Relaxed structures from a DFT study of B on Ga's site at the As core of the 90° Shockley partial in GaAs (F-43m)

They can include metastable forms and reference structures, such as a clean host or a free molecule. Learned potentials proposed many of the starting structures, and made any amorphous part.

The defect in the dipole's cell (As288BGa287, charge -2), relaxed in r2SCAN:
576
Lattice="19.6274 -19.6999 0.0151 21.968 19.6999 -0.0305 0 0 16.0337" pbc="T T T"
As 20.444 -16.825 0.039
Ga 22.729 -15.994 0.027
As 15.685 -13.531 0.025
As 22.63 -13.535 0.015
Ga 18.005 -12.708 0.022
As 10.982 -10.255 0.028
As 17.976 -10.245 0.013
Ga 13.315 -9.417 0.005
Ga 20.297 -9.427 0.005
As 20.338 -6.968 0
Ga 8.597 -6.118 0.024
Ga 15.705 -6.136 0.002
As 36.222 -3.782 -0.009
As 8.505 -3.66 0.026
Ga 3.815 -2.873 0.035
Ga 18.196 -2.864 -0.005
As 18.527 -0.418 -0.004
As 38.237 -0.432 -0.007
As 35.455 2.822 0.022
As 21.141 2.877 -0.011
Ga 30.607 3.591 0.039
Ga 37.763 3.706 0.012
Ga 16.642 3.76 -0.007
As 30.607 6.087 0.014
As 16.71 6.195 -0.005
As 23.585 6.161 -0.008
Ga 19.004 7.002 -0.008
Ga 25.922 6.96 -0.005
Ga 32.942 6.951 0.004
As 19.02 9.448 -0.001
As 25.951 9.425 -0.002
Ga 14.431 10.216 0.008
Ga 21.321 10.264 -0.004
Ga 28.277 10.253 0.007
As 14.404 12.649 0.041
As 21.281 12.716 0.002
As 28.248 12.72 -0.001
Ga 16.686 13.481 -0.012
Ga 23.585 13.536 0
As 23.478 15.99 0.004
Ga 18.847 16.803 -0.001
Ga 31.807 -2.994 0.091
As 3.487 -0.419 0.114
Ga 1.159 0.418 0.08
Ga 7.913 0.397 0.066
Ga 13.887 0.625 0.268
As 32.428 -0.621 0.617
Ga 11.646 0.613 1.305
As 34.676 -0.603 1.778
Ga 12.18 -6.049 1.949
As 12.245 -3.566 1.856
Ga 28.466 -2.926 1.885
As 28.755 -0.473 1.888
Ga 24.319 0.424 1.923
As 10.973 2.934 1.896
Ga 8.706 7.017 1.941
As 16.984 -16.82 2.041
Ga 19.286 -15.99 2.039
As 19.171 -13.534 2.025
As 26.048 -13.503 1.989
Ga 14.471 -12.748 2.028
Ga 21.475 -12.715 2.016
As 14.469 -10.262 2.016
As 21.441 -10.259 2.008
As 28.304 -10.252 1.978
Ga 30.604 -9.471 1.972
Ga 9.82 -9.392 2.035
Ga 16.803 -9.432 2.018
Ga 23.742 -9.43 2.003
As 16.846 -6.961 2.018
As 23.77 -6.979 1.994
As 30.581 -7.037 1.954
As 9.831 -6.898 2.023
Ga 26.076 -6.169 1.982
Ga 19.185 -6.148 2.004
As 5.029 -3.677 2.045
As 19.331 -3.688 1.999
As 26.165 -3.716 1.97
Ga 35.058 -3.022 1.989
Ga 21.681 -2.858 1.966
Ga 14.688 -2.804 1.979
As 21.966 -0.407 1.974
Ga 17.498 0.419 2.027
Ga 39.265 0.421 2.02
As 4.245 2.87 2.016
As 17.716 2.877 1.999
As 24.643 2.867 1.973
Ga 27.033 3.625 1.966
Ga 34.155 3.561 2.014
Ga 20.021 3.706 1.999
Ga 6.496 3.756 1.968
Ga 13.214 3.828 1.966
As 27.1 6.108 1.985
As 34.103 6.069 2.003
As 13.271 6.246 1.995
As 20.127 6.162 2
Ga 29.444 6.933 2.024
Ga 15.576 6.994 2.001
Ga 22.44 6.986 1.999
As 15.579 9.427 2.012
As 22.472 9.443 2.004
As 29.466 9.424 2.01
Ga 17.867 10.256 2.006
Ga 24.791 10.261 2.004
As 17.821 12.701 2.012
As 24.763 12.723 2.008
Ga 20.109 13.528 2.005
Ga 27.082 13.561 2.011
As 19.993 15.979 2.009
Ga 22.276 16.812 2.004
As 21.961 19.271 2.016
Ga 32.877 -6.289 2.075
As 32.792 -3.867 2.131
Ga 7.349 -2.796 2.077
As 15.209 -0.392 2.059
Ga 4.67 0.422 2.096
As 31.705 2.762 2.099
As 7.05 -0.34 2.219
Ga 31.022 0.372 2.327
As 11.758 -0.358 3.636
As 29.436 -3.908 3.919
Ga 11.197 -2.749 3.919
Ga 27.658 0.37 3.891
Ga 9.861 3.805 3.926
As 9.847 6.236 3.937
As 20.439 -16.83 4.042
Ga 22.729 -16 4.036
As 15.672 -13.549 4.03
As 22.617 -13.548 4.021
Ga 17.994 -12.724 4.026
Ga 24.907 -12.724 4.009
As 10.984 -10.265 4.032
As 17.969 -10.262 4.018
As 24.862 -10.278 4.004
Ga 27.156 -9.476 3.989
Ga 13.307 -9.389 4.013
Ga 20.287 -9.443 4.011
As 20.326 -6.984 4.005
As 27.153 -7.045 3.988
As 13.328 -6.898 3.988
Ga 29.46 -6.317 3.98
Ga 22.639 -6.155 3.996
Ga 15.685 -6.107 4.021
Ga 8.677 -6.007 4.036
As 22.759 -3.7 3.986
As 36.174 -3.743 4.04
As 15.79 -3.639 4.026
As 8.706 -3.498 4.042
Ga 3.779 -2.882 4.036
Ga 25.072 -2.876 3.973
Ga 18.178 -2.847 4.005
As 3.441 -0.426 4.037
As 25.344 -0.426 3.957
As 38.059 -0.431 3.96
Ga 1.114 0.411 4.032
Ga 14.054 0.404 4.047
Ga 20.869 0.42 4.014
Ga 35.662 0.394 3.98
As 28.157 2.804 4.007
As 35.407 2.848 4.014
As 14.286 2.88 3.957
As 21.159 2.872 3.995
As 7.579 2.998 3.996
Ga 16.582 3.693 3.998
Ga 23.497 3.696 3.986
Ga 37.743 3.687 4.003
As 16.68 6.149 4.007
As 23.602 6.158 3.995
Ga 32.944 6.938 4.016
Ga 12.133 7.038 3.99
Ga 18.98 6.975 4.005
Ga 25.941 6.964 3.992
As 19.003 9.429 4.011
As 25.977 9.439 4
As 12.116 9.466 3.985
Ga 14.43 10.212 4.018
Ga 21.305 10.255 4.008
Ga 28.308 10.289 4.011
As 14.402 12.635 4.048
As 21.262 12.709 4.012
As 28.311 12.776 4.007
Ga 16.664 13.511 4.018
Ga 23.568 13.527 4.008
As 23.449 15.982 4.01
Ga 18.807 16.815 3.998
As 18.521 -0.402 4.069
Ga 30.576 3.608 4.099
As 30.597 6.095 4.055
Ga 31.657 -3.047 4.155
Ga 8.082 0.61 4.301
As 31.139 -0.643 4.587
Ga 10.318 0.606 5.335
As 28.869 -0.646 5.743
Ga 28.41 -3.043 5.948
As 10.946 2.931 5.908
As 16.948 -16.831 6.045
Ga 19.259 -16.007 6.041
As 19.155 -13.548 6.034
As 26.043 -13.507 6.026
Ga 14.503 -12.711 6.035
Ga 21.462 -12.73 6.027
As 21.425 -10.273 6.019
As 28.302 -10.263 5.992
As 14.484 -10.239 6.015
Ga 30.601 -9.471 6.013
Ga 9.823 -9.402 6.039
Ga 16.814 -9.426 6.021
Ga 23.725 -9.449 6.006
As 16.855 -6.965 6.012
As 23.746 -7 6.003
As 30.583 -7.049 6.014
As 9.833 -6.907 6.037
Ga 19.188 -6.153 6.01
Ga 26.05 -6.209 5.994
Ga 12.18 -6.053 6.013
As 26.11 -3.765 5.983
As 5.002 -3.706 6.026
As 19.321 -3.697 6.003
As 12.238 -3.564 6.01
Ga 21.656 -2.865 5.999
Ga 35.015 -2.898 6.045
Ga 7.307 -2.815 6.023
As 21.983 -0.418 6.007
As 34.705 -0.446 6.028
Ga 24.304 0.427 5.986
Ga 39.205 0.406 5.998
As 4.236 2.872 6.026
As 17.699 2.869 6.006
As 24.627 2.873 5.999
Ga 13.232 3.736 5.968
Ga 20.019 3.689 5.998
Ga 26.993 3.675 5.993
Ga 6.498 3.753 6.024
As 27.088 6.14 6.009
As 34.152 6.143 6.022
As 13.251 6.188 5.985
As 20.125 6.15 6.004
Ga 8.706 7.003 5.958
Ga 15.551 6.979 6.009
Ga 22.441 6.973 6
Ga 29.434 6.956 6.045
As 15.562 9.421 6.027
As 22.47 9.431 6.006
As 29.463 9.438 6.024
Ga 24.791 10.241 6.007
Ga 17.853 10.254 6.012
As 17.808 12.702 6.023
As 24.754 12.703 6.006
Ga 20.095 13.541 6.011
Ga 27.068 13.539 6.004
As 19.97 15.995 6.012
Ga 22.26 16.823 6.009
As 21.952 19.282 6
Ga 32.879 -6.275 6.061
As 32.812 -3.86 6.113
Ga 14.653 -2.778 6.057
As 6.757 -0.404 6.101
Ga 4.476 0.408 6.069
Ga 17.325 0.423 6.067
As 31.888 2.836 6.103
Ga 34.227 3.672 6.056
As 14.932 -0.326 6.196
Ga 32.377 0.424 6.357
As 10.204 -0.387 7.64
Ga 10.819 -2.775 7.917
As 25.493 -0.43 7.928
Ga 27.897 0.38 7.869
Ga 9.875 3.778 7.927
As 20.428 -16.833 8.045
Ga 22.717 -16.005 8.039
As 15.675 -13.543 8.044
As 22.617 -13.549 8.03
Ga 17.993 -12.718 8.041
Ga 24.897 -12.691 8.018
As 10.985 -10.263 8.048
As 17.967 -10.254 8.031
As 24.862 -10.253 8.013
Ga 27.162 -9.458 7.996
Ga 13.316 -9.42 8.025
Ga 20.285 -9.438 8.025
As 20.322 -6.978 8.021
As 27.165 -7.024 8.002
As 13.359 -6.944 7.997
Ga 22.64 -6.155 8.013
Ga 29.459 -6.239 8.02
Ga 8.598 -6.12 8.041
Ga 15.708 -6.138 8.021
As 29.46 -3.819 8.027
As 8.507 -3.662 8.041
As 15.843 -3.681 8.015
As 22.766 -3.696 8.009
Ga 3.805 -2.871 8.04
Ga 18.208 -2.867 8.021
Ga 25.086 -2.869 7.994
As 18.534 -0.421 8.013
As 38.152 -0.428 8.029
Ga 20.855 0.42 7.994
As 28.195 2.825 7.974
As 35.427 2.808 8.044
As 7.633 2.88 8.005
As 21.147 2.87 8.007
As 14.36 3.011 8.001
Ga 23.484 3.699 8.004
Ga 37.731 3.69 8.033
Ga 16.643 3.761 8.009
As 30.608 6.086 8.045
As 9.841 6.212 7.959
As 16.709 6.197 8.012
As 23.589 6.155 8.011
Ga 25.928 6.95 8.023
Ga 32.947 6.939 8.036
Ga 12.133 7.01 7.991
Ga 19.003 7.003 8.007
As 12.118 9.444 8.003
As 25.955 9.417 8.019
As 19.017 9.45 8.012
Ga 14.418 10.236 8.031
Ga 28.279 10.25 8.03
Ga 21.318 10.269 8.008
As 21.273 12.722 8.009
As 28.25 12.717 8.017
Ga 16.65 13.532 8.022
Ga 23.579 13.538 8.009
As 23.468 15.993 8.004
Ga 18.797 16.817 8.022
As 36.154 -3.726 8.056
Ga 31.72 -2.998 8.116
As 3.457 -0.419 8.107
Ga 35.791 0.329 8.108
Ga 1.114 0.408 8.056
Ga 7.914 0.397 8.08
Ga 30.604 3.59 8.088
As 14.378 12.671 8.068
Ga 13.887 0.628 8.283
As 32.213 -0.692 8.448
Ga 11.646 0.615 9.321
As 12.245 -3.568 9.872
Ga 24.322 0.418 9.938
As 10.972 2.937 9.912
As 19.169 -13.539 10.041
As 26.048 -13.504 10.007
Ga 21.472 -12.72 10.033
As 14.47 -10.266 10.036
As 21.436 -10.264 10.027
As 28.306 -10.25 9.997
Ga 30.604 -9.456 10.025
Ga 16.803 -9.433 10.039
Ga 23.736 -9.436 10.021
As 16.846 -6.962 10.04
As 23.761 -6.986 10.018
As 30.584 -7.023 10.037
As 9.831 -6.902 10.04
Ga 26.064 -6.181 10.006
Ga 12.18 -6.052 9.966
Ga 19.185 -6.149 10.031
As 19.332 -3.689 10.039
As 26.152 -3.731 10.004
Ga 21.681 -2.859 10.03
Ga 14.689 -2.805 9.995
As 28.736 -0.501 9.958
As 21.967 -0.409 9.998
Ga 17.498 0.417 10.041
Ga 39.286 0.412 10.021
As 4.24 2.87 10.027
As 17.717 2.875 10.013
As 24.644 2.862 9.999
Ga 27.036 3.613 10.024
Ga 20.021 3.704 10.011
Ga 6.493 3.754 9.983
Ga 13.213 3.831 9.98
As 34.107 6.047 10.033
As 27.102 6.099 10.022
As 13.27 6.25 10.008
As 20.128 6.16 10.011
Ga 8.706 7.019 9.96
Ga 15.574 7.001 10.016
Ga 22.44 6.986 10.013
As 15.576 9.435 10.026
As 22.472 9.445 10.015
As 29.467 9.418 10.033
Ga 17.864 10.264 10.016
Ga 24.79 10.263 10.018
As 17.818 12.709 10.016
As 24.761 12.726 10.017
Ga 20.107 13.534 10.015
Ga 27.079 13.564 10.023
As 19.994 15.981 10.008
Ga 22.275 16.812 10.008
As 21.978 19.27 10.017
As 16.976 -16.828 10.055
Ga 19.274 -15.996 10.05
Ga 14.469 -12.755 10.051
Ga 9.82 -9.397 10.053
Ga 32.872 -6.218 10.103
As 5.025 -3.674 10.053
Ga 28.452 -2.948 10.076
Ga 7.346 -2.794 10.088
Ga 35.048 -2.819 10.073
As 15.209 -0.393 10.072
As 34.626 -0.427 10.1
Ga 4.655 0.42 10.095
As 31.725 2.706 10.121
Ga 34.177 3.526 10.065
Ga 29.447 6.924 10.055
As 32.8 -3.797 10.164
As 7.039 -0.339 10.226
Ga 31.041 0.293 10.305
As 11.756 -0.358 11.65
Ga 11.193 -2.749 11.932
Ga 35.954 0.38 11.928
Ga 9.86 3.806 11.942
Ga 22.729 -15.999 12.05
As 15.694 -13.535 12.049
As 22.621 -13.545 12.038
Ga 18.008 -12.711 12.044
Ga 24.91 -12.72 12.026
As 17.981 -10.251 12.038
As 24.867 -10.272 12.022
Ga 27.162 -9.475 12.007
Ga 13.305 -9.391 12.03
Ga 20.298 -9.433 12.033
As 20.339 -6.976 12.03
As 27.158 -7.044 12.008
As 13.326 -6.899 12.005
Ga 15.682 -6.107 12.04
Ga 22.654 -6.146 12.026
Ga 8.674 -6.005 12.05
As 22.815 -3.696 12.039
As 36.227 -3.735 12.024
As 15.783 -3.639 12.046
Ga 3.782 -2.881 12.047
Ga 25.15 -2.878 12.041
Ga 18.168 -2.846 12.031
As 3.455 -0.424 12.049
As 25.319 -0.427 11.986
Ga 27.639 0.305 11.951
Ga 1.135 0.416 12.037
Ga 20.861 0.425 12.03
As 14.285 2.878 11.968
As 21.154 2.876 12.012
As 7.577 2.999 12.012
Ga 16.581 3.692 12.011
Ga 23.491 3.699 12.003
Ga 37.76 3.705 12.027
As 16.681 6.147 12.017
As 9.849 6.237 11.955
As 23.599 6.161 12.011
Ga 32.946 6.93 12.031
Ga 12.138 7.031 12.01
Ga 18.98 6.973 12.014
Ga 25.936 6.971 12.012
As 19.007 9.425 12.015
As 25.974 9.445 12.017
As 12.13 9.457 12.012
Ga 14.436 10.228 12.034
Ga 21.307 10.255 12.019
Ga 28.305 10.293 12.026
As 21.267 12.708 12.019
As 28.307 12.78 12.021
Ga 16.683 13.524 12.027
Ga 23.57 13.529 12.02
As 23.454 15.983 12.017
Ga 18.863 16.818 12.025
As 20.439 -16.827 12.054
As 10.983 -10.269 12.051
Ga 29.442 -6.263 12.05
As 8.701 -3.496 12.055
As 18.515 -0.401 12.086
As 38.278 -0.428 12.066
Ga 14.054 0.402 12.06
As 28.172 2.748 12.058
As 35.464 2.831 12.06
Ga 30.598 3.557 12.113
As 30.606 6.063 12.077
As 14.416 12.655 12.055
As 29.366 -3.833 12.209
Ga 31.654 -3.051 12.205
Ga 8.074 0.609 12.313
As 31.152 -0.675 12.695
Ga 10.313 0.603 13.347
As 28.813 -0.894 13.768
B 28.479 -3.014 13.945
As 34.862 -0.452 13.943
As 10.944 2.927 13.923
As 26.047 -13.503 14.043
Ga 14.512 -12.703 14.047
Ga 21.483 -12.706 14.045
As 28.312 -10.257 14.01
As 14.488 -10.233 14.032
As 21.456 -10.244 14.037
Ga 30.614 -9.474 14.033
Ga 16.819 -9.421 14.038
Ga 23.761 -9.405 14.023
As 16.858 -6.96 14.029
As 30.612 -7.05 14.032
As 23.812 -6.942 14.022
Ga 12.176 -6.052 14.029
Ga 19.191 -6.148 14.029
Ga 26.132 -6.119 14.01
As 4.999 -3.703 14.044
As 19.325 -3.693 14.022
As 12.231 -3.563 14.025
As 26.433 -3.649 14
Ga 21.663 -2.864 14.018
Ga 35.103 -2.912 14.024
Ga 7.306 -2.814 14.039
As 21.966 -0.414 14.026
Ga 24.279 0.437 14.002
Ga 39.37 0.431 14.046
As 4.235 2.875 14.044
As 17.695 2.871 14.021
As 24.622 2.879 14.014
Ga 13.233 3.724 13.983
Ga 20.013 3.694 14.014
Ga 26.993 3.672 14.003
Ga 6.499 3.755 14.042
As 27.086 6.139 14.022
As 13.257 6.173 14
As 20.122 6.154 14.019
As 34.161 6.151 14.04
Ga 8.711 7.006 13.976
Ga 15.555 6.974 14.021
Ga 22.437 6.976 14.015
Ga 29.433 6.953 14.049
As 15.572 9.415 14.034
As 22.468 9.434 14.022
As 29.46 9.437 14.036
Ga 17.866 10.239 14.021
Ga 24.787 10.249 14.022
As 17.834 12.683 14.02
As 24.752 12.709 14.023
Ga 20.118 13.528 14.031
Ga 27.067 13.542 14.02
As 20.014 15.978 14.031
Ga 22.296 16.818 14.033
As 16.984 -16.819 14.07
Ga 19.284 -15.989 14.064
As 19.178 -13.528 14.052
Ga 9.819 -9.398 14.052
As 9.829 -6.904 14.052
Ga 32.908 -6.27 14.079
As 32.889 -3.845 14.124
Ga 14.643 -2.776 14.073
As 6.757 -0.403 14.119
Ga 4.476 0.41 14.089
Ga 17.32 0.426 14.083
As 31.94 2.804 14.128
Ga 34.269 3.684 14.054
As 22.063 19.284 14.052
As 14.928 -0.325 14.212
Ga 32.592 0.408 14.357
As 10.203 -0.386 15.657
As 29.449 -3.66 15.777
Ga 27.875 0.331 15.829
Ga 10.816 -2.774 15.934
As 25.473 -0.416 15.939
Ga 35.922 0.373 15.946
Ga 9.874 3.774 15.943
Ga 24.909 -12.673 16.034
As 24.883 -10.229 16.03
Ga 27.186 -9.43 16.011
As 27.206 -6.984 16.016
As 13.356 -6.941 16.012
Ga 22.658 -6.142 16.019
Ga 29.488 -6.137 15.98
As 15.835 -3.679 16.028
As 22.828 -3.687 15.994
Ga 25.172 -2.861 15.958
Ga 20.845 0.428 16.011
As 28.203 2.791 15.957
As 7.632 2.879 16.022
As 14.36 3.008 16.021
Ga 23.477 3.705 16.017
As 9.843 6.208 15.975
Ga 12.139 6.99 16.003
As 12.133 9.419 16.008
